## Mn2FeS4 in Cm, monoclinic, neutral missing sulfur atom (site 3 of 3), 28-atom simulation cell
DFT (PBEsol) results
mean outward displacement of first-shell atoms from the defect site: 0.341 Å
maximum displacement of a host atom from its unrelaxed position: 0.444 Å

## Al2GaLa5 in I4/mcm, tetragonal, neutral missing lanthanum atom (6-fold site), 32-atom simulation cell
r2SCAN meta-GGA results
mean outward displacement of first-shell atoms from the defect site: -0.011 Å
maximum displacement of a host atom from its unrelaxed position: 0.666 Å

## CaRhZn in C2/m, neutral Ca vacancy, 36-atom cell
r2SCAN meta-GGA results
mean outward displacement of first-shell atoms from the defect site: -0.058 Å
maximum displacement of a host atom from its unrelaxed position: 0.818 Å

## Ag5Pd6Mg in C2/m, monoclinic, neutral missing palladium atom (next to 7 Ag, 1 Mg and 4 Pd), 36-atom simulation cell
r2SCAN meta-GGA results
mean outward displacement of first-shell atoms from the defect site: -0.028 Å
maximum displacement of a host atom from its unrelaxed position: 0.064 Å

## Ge11Si in Pm, monoclinic, neutral missing germanium atom (site 3 of 11), 48-atom simulation cell
r2SCAN meta-GGA results
mean outward displacement of first-shell atoms from the defect site: -0.266 Å
maximum displacement of a host atom from its unrelaxed position: 0.317 Å

## Ag3RuSc4 in P4/mmm, tetragonal, neutral missing scandium atom (13-fold site), 32-atom simulation cell
r2SCAN meta-GGA results
mean outward displacement of first-shell atoms from the defect site: -0.076 Å
maximum displacement of a host atom from its unrelaxed position: 0.352 Å

## CaF2 in P-62m, hexagonal, neutral missing fluorine atom (4-fold site), 54-atom simulation cell
HSE06 hybrid DFT results
mean outward displacement of first-shell atoms from the defect site: -0.006 Å
maximum displacement of a host atom from its unrelaxed position: 0.039 Å

## Sn3Y2Sb in I4_1/amd, tetragonal, neutral missing tin atom (12-fold site), 24-atom simulation cell
r2SCAN meta-GGA results
mean outward displacement of first-shell atoms from the defect site: -0.091 Å
maximum displacement of a host atom from its unrelaxed position: 0.399 Å

## Ir5Sc2P2 in P4/mmm, tetragonal, neutral missing iridium atom (14-fold site), 36-atom simulation cell
r2SCAN meta-GGA results
mean outward displacement of first-shell atoms from the defect site: 0.004 Å
maximum displacement of a host atom from its unrelaxed position: 0.035 Å

## RuPt in P4/nmm, neutral Pt vacancy, 36-atom cell
r2SCAN meta-GGA results
mean outward displacement of first-shell atoms from the defect site: -0.046 Å
maximum displacement of a host atom from its unrelaxed position: 0.094 Å

## Ge9Si7 in Cm, neutral Si vacancy (site 1 of 7), 48-atom cell
r2SCAN meta-GGA results
mean outward displacement of first-shell atoms from the defect site: -0.187 Å
maximum displacement of a host atom from its unrelaxed position: 0.211 Å

## HfFeB4 in Cmmm, neutral B vacancy (site 3 of 3), 24-atom cell
r2SCAN meta-GGA results
mean outward displacement of first-shell atoms from the defect site: -0.037 Å
maximum displacement of a host atom from its unrelaxed position: 0.126 Å

## AlMoNb2C2 in P3m1, trigonal, neutral missing aluminum atom (next to 6 Al, 3 Mo and 3 Nb), 48-atom simulation cell
r2SCAN meta-GGA results
mean outward displacement of first-shell atoms from the defect site: 0.004 Å
maximum displacement of a host atom from its unrelaxed position: 0.187 Å

## InAuNi2Sb in P3m1, trigonal, neutral missing gold atom, 45-atom simulation cell
r2SCAN meta-GGA results
mean outward displacement of first-shell atoms from the defect site: -0.097 Å
maximum displacement of a host atom from its unrelaxed position: 0.289 Å

## AlGaIn2As4 in R3m, rhombohedral, neutral gallium-on-aluminum antisite, 32-atom simulation cell
r2SCAN meta-GGA results
mean outward displacement of first-shell atoms from the defect site: 0.006 Å
maximum displacement of a host atom from its unrelaxed position: 0.008 Å

## Zn2SnCd2Te5 in Cm, monoclinic, neutral missing tellurium atom (next to 3 Cd and 1 Zn), 30-atom simulation cell
HSE06 hybrid DFT results
mean outward displacement of first-shell atoms from the defect site: 0.023 Å
maximum displacement of a host atom from its unrelaxed position: 1.133 Å

## Cd6HgS6Se in R3m, neutral Cd vacancy (site 4 of 6), 42-atom cell
DFT (PBEsol) results
mean outward displacement of first-shell atoms from the defect site: -0.103 Å
maximum displacement of a host atom from its unrelaxed position: 0.164 Å

## Cr5V3 in Im-3m, cubic, neutral vanadium-on-chromium antisite (next to 2 Cr and 6 V), 32-atom simulation cell
r2SCAN meta-GGA results
mean outward displacement of first-shell atoms from the defect site: 0.025 Å
maximum displacement of a host atom from its unrelaxed position: 0.028 Å

## InAl5P2As4 in Pm, neutral As vacancy (site 3 of 4), 24-atom cell
r2SCAN meta-GGA results
mean outward displacement of first-shell atoms from the defect site: -0.132 Å
maximum displacement of a host atom from its unrelaxed position: 0.744 Å

## Cd2SSe in R3m, neutral Se-on-S antisite (site 1 of 4), 48-atom cell
HSE06 hybrid DFT results
mean outward displacement of first-shell atoms from the defect site: 0.085 Å
maximum displacement of a host atom from its unrelaxed position: 0.094 Å

## NbCs2ClI5 in I4mm, tetragonal, neutral missing iodine atom (site 1 of 2), 36-atom simulation cell
r2SCAN meta-GGA results
mean outward displacement of first-shell atoms from the defect site: 0.507 Å
maximum displacement of a host atom from its unrelaxed position: 0.507 Å

## Al3NiPt4Y2 in P-4m2, tetragonal, neutral missing platinum atom (site 3 of 3), 30-atom simulation cell
r2SCAN meta-GGA results
mean outward displacement of first-shell atoms from the defect site: -0.284 Å
maximum displacement of a host atom from its unrelaxed position: 0.658 Å

## MgCs2I4 in I4/mmm, tetragonal, neutral missing magnesium atom, 35-atom simulation cell
r2SCAN meta-GGA results
mean outward displacement of first-shell atoms from the defect site: 0.079 Å
maximum displacement of a host atom from its unrelaxed position: 0.207 Å

## Pt8Sc2As in P4/mmm, tetragonal, neutral missing scandium atom, 33-atom simulation cell
r2SCAN meta-GGA results
mean outward displacement of first-shell atoms from the defect site: -0.046 Å
maximum displacement of a host atom from its unrelaxed position: 0.082 Å

## InGa3Al2P6 in Pmm2, neutral P vacancy (site 6 of 6), 24-atom cell
r2SCAN meta-GGA results
mean outward displacement of first-shell atoms from the defect site: -0.120 Å
maximum displacement of a host atom from its unrelaxed position: 0.744 Å

## Pd9Zr2Ge in P4/mmm, tetragonal, neutral zirconium-on-palladium antisite (site 4 of 4), 24-atom simulation cell
r2SCAN meta-GGA results
mean outward displacement of first-shell atoms from the defect site: 0.065 Å
maximum displacement of a host atom from its unrelaxed position: 0.197 Å

## ZnAgSr2 in P4/mmm, tetragonal, neutral missing silver atom, 32-atom simulation cell
r2SCAN meta-GGA results
mean outward displacement of first-shell atoms from the defect site: 0.025 Å
maximum displacement of a host atom from its unrelaxed position: 0.025 Å

## Ru4IrNiAl6 in P4mm, neutral Al vacancy (site 5 of 6), 48-atom cell
r2SCAN meta-GGA results
mean outward displacement of first-shell atoms from the defect site: -0.034 Å
maximum displacement of a host atom from its unrelaxed position: 0.097 Å

## Ta2WMoP4 in P-6m2, neutral P vacancy (next to 3 Mo and 3 Ta), 32-atom cell
r2SCAN meta-GGA results
mean outward displacement of first-shell atoms from the defect site: 0.002 Å
maximum displacement of a host atom from its unrelaxed position: 0.078 Å

## ScAl5N6 in P-4m2, neutral Sc vacancy, 48-atom cell
r2SCAN meta-GGA results
mean outward displacement of first-shell atoms from the defect site: 0.329 Å
maximum displacement of a host atom from its unrelaxed position: 0.339 Å

## VBa2S4 in P2_1/m, monoclinic, neutral missing barium atom (11-fold site), 28-atom simulation cell
r2SCAN meta-GGA results
mean outward displacement of first-shell atoms from the defect site: 0.057 Å
maximum displacement of a host atom from its unrelaxed position: 0.274 Å

## CrCa2PO7 in Cm, monoclinic, neutral missing oxygen atom (site 2 of 5), 33-atom simulation cell
r2SCAN meta-GGA results
mean outward displacement of first-shell atoms from the defect site: -0.349 Å
maximum displacement of a host atom from its unrelaxed position: 0.385 Å